Calculated properties

formula & symmetry & system & theory & remark & result \\
\hline
Ti2Au3 & C2/m & - & DFT (LDA) & doubtful & volume 16.0 Å³ per atom \\
cesium sodium lead fluoride CsNaPbF$_{6}$ & P312 & - & SevenNet-l3i5 (machine-learned potential) & - & elastic constant C44 8.88 GPa; Poisson's ratio (Hill average) 0.286; longitudinal speed of sound in a polycrystal 2.592 km/s; transverse speed of sound in a polycrystal 1.419 km/s; elastic Debye temperature 166.9 K \\
intermetallic CaScCo$_{2}$Pb$_{2}$ & P$\bar{3}$m1 & - & r²SCAN+rVV10 & - & volume 20.6 Å³ per atom \\
SnPb3STe2Se & Pm & - & DFT-PBEsol & - & transverse speed of sound in a polycrystal 1.716 km/s; elastic Debye temperature 183.1 K \\
niobium rhodium antimonide NbRhSb & F$\bar{4}$3m & - & HISS & - & calculated band gap 0.00 eV \\
intermetallic ZrInAl$_{2}$ & P4/mmm & - & DFT (r2SCAN) & - & resistivity at 300 K 15.6 μΩ cm \\
NbTiSb & P4/nmm & - & DFT (LDA) & - & density of states within about 0.2 eV of the Fermi level 0.787 states/eV per atom \\
intermetallic In$_{4}$Sn$_{3}$Pb & C222 & - & DFT-PBEsol & - & volume 26.6 Å³ per atom \\
Sr$_{2}$LuPO$_{6}$ & Fm$\bar{3}$m & - & r²SCAN0 & - & calculated band gap 7.89 eV \\
hexagonal molybdenum phosphide & - & - & PBEsol+DMFT & - & largest lasting moment of a d shell in the paramagnet 0.083 μB; largest instantaneous moment of a d shell 1.716 μB; mass enhancement of the quasiparticles 1.089 \\
AgGaSiSe$_{4}$ & I$\bar{4}$ & - & DFT (r2SCAN) & - & hole mass (harmonic mean over directions) 0.877 m_e \\
In4GeSb2S & I-42m & - & PBEsol+D3(BJ) & - & energy of formation -0.09 eV per atom \\
Ba$_{2}$MgCdZn$_{2}$Se$_{6}$ & C2/m & (010) in-plane biaxial strain of -0.8% & DFT-PBEsol & without LO-TO splitting & top optical phonon 252 cm⁻¹ \\
RbGeP & R3m & - & TASK & doubtful & mean electron mass 0.33 electron masses \\
intermetallic ScZnIn & F$\bar{4}$3m & - & DFT-PBEsol & doubtful & electron-phonon coupling constant λ 0.115; electrons' mean free path at 300 K 16.63 nm \\
sodium copper arsenide Na$_{2}$CuAs & Cmcm & -2% uniaxial deformation along [001] & DFT-PBEsol & without LO-TO splitting & top optical phonon 301 cm⁻¹ \\